Simulation summary

r2SCAN+rVV10 with HSE06 band edges predicts that monolayer WSSe (S side down) on 1T-TaS2 (remark: this method failed a lab check: a barrier's change between two contacts, against spectra) has a Schottky barrier to the conduction band of 1.14 eV and a Schottky barrier to the valence band of 0.788 eV.
r2SCAN+rVV10 with HSE06 band edges gives the aluminum (100)/calcium titanate (010) interface (remark: this method failed a lab check: a barrier's change between two metals on one substrate) a Schottky barrier to the conduction band of 0.235 eV and a Schottky barrier to the valence band of 3.69 eV.
r2SCAN+rVV10 with HSE06 band edges gives the scandium (0001)–lanthanum scandate (001) interface a Schottky barrier to the conduction band of 1.12 eV.
r2SCAN+rVV10 with HSE06 band edges gives the antimony (0001)/cubic cadmium selenide (111)A interface (remark: this method failed a lab check: a barrier's change between two metals on one substrate) a Schottky barrier to the conduction band of 0.497 eV and a Schottky barrier to the valence band of 0.893 eV.
r2SCAN+rVV10 with HSE06 band edges predicts that a 1T-TaS2 contact to 1L-PtSe2 (remark: this method failed a lab check: a barrier's change between two contacts, against spectra) has a Schottky barrier to the conduction band of 0.965 eV and a Schottky barrier to the valence band of 0.777 eV.
r2SCAN+rVV10 with HSE06 band edges gives the vanadium aluminum carbide (0001)/lanthanum tantalate (100) interface, fit 2 (remark: this method failed a lab check: a barrier's change between two metals on one substrate) a Schottky barrier to the conduction band of 0.121 eV and a Schottky barrier to the valence band of 4.88 eV.
r2SCAN+rVV10 with HSE06 band edges gives the calcium (110)/BiAlO3 (11-20) interface (remark: this method failed a lab check: a barrier's change between two metals on one substrate) a Schottky barrier to the conduction band of 0.731 eV and a Schottky barrier to the valence band of 2.95 eV.
r2SCAN+rVV10 with HSE06 band edges gives Cmcm LaRh(010) on F-43m ErAuSn(110) (remark: this method failed a lab check: a barrier's change between two metals on one substrate; 4f levels left out) a Schottky barrier to the conduction band of 0.126 eV and a Schottky barrier to the valence band of -0.0997 eV.
r2SCAN+rVV10 with HSE06 band edges predicts that Rh(001) on CaO(001) (rock salt structure) has a Schottky barrier to the conduction band of 2.72 eV.
r2SCAN+rVV10 with HSE06 band edges gives the tantalum monoboride (001)/calcium oxide (100) interface (remark: this method failed a lab check: a barrier's change between two metals on one substrate) a Schottky barrier to the conduction band of 1.09 eV and a Schottky barrier to the valence band of 4.22 eV.
r2SCAN+rVV10 with HSE06 band edges gives the iridium (100)/ruthenium diselenide (100) interface (remark: this method failed a lab check: a barrier's change between two metals on one substrate) a Schottky barrier to the conduction band of -0.0792 eV and a Schottky barrier to the valence band of 1.31 eV.
r2SCAN+rVV10 with HSE06 band edges gives a gold (100) contact to 1L-MoSe2 (remark: this method failed a lab check: a barrier's change between two contacts, against spectra) a Schottky barrier to the conduction band of 0.748 eV and a Schottky barrier to the valence band of 1.06 eV.
r2SCAN+rVV10 with HSE06 band edges gives the dihafnium sulfide (0001)/Mg2PN3 (100) interface (remark: this method failed a lab check: a barrier's change between two metals on one substrate) a Schottky barrier to the conduction band of 2.33 eV and a Schottky barrier to the valence band of 2.82 eV.
r2SCAN+rVV10 with HSE06 band edges gives Pmmn Cu3Al(001) on P4/mmm Ca3BN3(110) (remark: this method failed a lab check: a barrier's change between two metals on one substrate) a Schottky barrier to the conduction band of 0.494 eV and a Schottky barrier to the valence band of 0.797 eV.
r2SCAN+rVV10 with HSE06 band edges predicts that Os(0001) on MgO(001) (rock salt structure) has a Schottky barrier to the conduction band of 4.54 eV.
r2SCAN+rVV10 with HSE06 band edges predicts that Fm-3m TiN(100) on F-43m LuNiSb(100), fit 4 (remark: this method failed a lab check: a barrier's change between two metals on one substrate) has a Schottky barrier to the conduction band of 0.275 eV and a Schottky barrier to the valence band of 0.0694 eV.
r2SCAN+rVV10 with HSE06 band edges gives Pm-3m LuPd(100) on Pa-3 FeS2(100) (remark: this method failed a lab check: a barrier's change between two metals on one substrate) a Schottky barrier to the conduction band of 0.519 eV and a Schottky barrier to the valence band of 1.72 eV.
r2SCAN+rVV10 with HSE06 band edges gives the Nb5Se4 (110)/lithium cyanamide (100) interface (remark: this method failed a lab check: a barrier's change between two metals on one substrate) a Schottky barrier to the conduction band of 2.22 eV and a Schottky barrier to the valence band of 2.69 eV.
r2SCAN+rVV10 with HSE06 band edges gives the iridium (001)–Ca-ended calcium zirconate (010) interface a Schottky barrier to the conduction band of 2.36 eV.
r2SCAN+rVV10 with HSE06 band edges predicts that the chromium (110)–baddeleyite-structured hafnium oxide (111) interface has a Schottky barrier to the conduction band of 1.38 eV.
r2SCAN+rVV10 with HSE06 band edges gives the MgAg (110)/calcium oxide (100) interface, fit 2 (remark: this method failed a lab check: a barrier's change between two metals on one substrate) a Schottky barrier to the conduction band of 1.95 eV and a Schottky barrier to the valence band of 3.37 eV.
r2SCAN+rVV10 with HSE06 band edges predicts that the titanium diselenide (0001)/copper zinc silicon sulfide (010) interface (remark: this method failed a lab check: a barrier's change between two metals on one substrate) has a Schottky barrier to the conduction band of 2.03 eV and a Schottky barrier to the valence band of 0.667 eV.
r2SCAN+rVV10 with HSE06 band edges predicts that the tantalum (110)/palladium sulfide (110) interface (remark: this method failed a lab check: a barrier's change between two metals on one substrate) has a Schottky barrier to the conduction band of -0.0958 eV and a Schottky barrier to the valence band of 0.977 eV.
r2SCAN with HSE06 band edges gives Be on Ga2AsSb(001) (remark: this method failed a lab check: a barrier's change between two contacts on one III–V crystal; this method failed a lab check: a barrier's change between two nitrides or other such compounds on Si or Ge) a Schottky barrier to the conduction band of 0.0393 eV and a Schottky barrier to the valence band of 0.372 eV.
r2SCAN with HSE06 band edges gives IrSi on InAs(110) (remark: this method failed a lab check: a barrier's change between two contacts on one III–V crystal; this method failed a lab check: a barrier's change between two nitrides or other such compounds on Si or Ge) a Schottky barrier to the conduction band of -0.592 eV and a Schottky barrier to the valence band of 0.842 eV.
r2SCAN+rVV10 with HSE06 band edges gives the LaCd (110)/copper cadmium germanium selenide (001) interface (remark: this method failed a lab check: a barrier's change between two metals on one substrate) a Schottky barrier to the conduction band of 0.326 eV and a Schottky barrier to the valence band of 0.502 eV.
r2SCAN+rVV10 with HSE06 band edges gives the NbRh3 (100)/zinc gallate (100) interface (remark: this method failed a lab check: a barrier's change between two metals on one substrate) a Schottky barrier to the conduction band of 0.701 eV and a Schottky barrier to the valence band of 3.72 eV.
r2SCAN+rVV10 with HSE06 band edges gives Rh(001) on LiNbO3(11−20) (lithium niobate structure) a Schottky barrier to the conduction band of 1.32 eV.
r2SCAN+rVV10 with HSE06 band edges gives the NdHg (111)/zinc metavanadate (10-1) interface (remark: this method failed a lab check: a barrier's change between two metals on one substrate; 4f levels left out) a Schottky barrier to the conduction band of 0.470 eV and a Schottky barrier to the valence band of 3.11 eV.
r2SCAN+rVV10 with HSE06 band edges predicts that the LaRh (010)/potassium magnesium fluoride (100) interface, fit 2 (remark: this method failed a lab check: a barrier's change between two metals on one substrate) has a Schottky barrier to the conduction band of 1.89 eV and a Schottky barrier to the valence band of 7.91 eV.
r2SCAN+rVV10 with HSE06 band edges gives the platinum (110)/Hg2GeSe4 (001) interface, fit 2 (remark: this method failed a lab check: a barrier's change between two metals on one substrate) a Schottky barrier to the conduction band of 0.216 eV and a Schottky barrier to the valence band of 0.905 eV.
r2SCAN+rVV10 with HSE06 band edges gives Im-3m Nb(110) on P63mc AlN(10-10) (remark: this method failed a lab check: a barrier's change between two metals on one substrate) a Schottky barrier to the conduction band of 2.54 eV and a Schottky barrier to the valence band of 3.11 eV.